DFT results

bare Ta(110), surface Ta atom (bonded to H and 10 Ta; level with the adsorbate-free surface's top heavy atom; one of 2 alike) beside the adsorbed product of the step Et* → CH2=CH2* + H* (earlier: Et is adsorbed alone), coverage 0.81 per nm²
functional: r²SCAN+rVV10
remark: the product may have lower forms
r(Ta-H): 1.98 Å
minimum bond distance r_min(Ta–Ta): 2.76 Å
max. Ta-Ta bond distance: 3.34 Å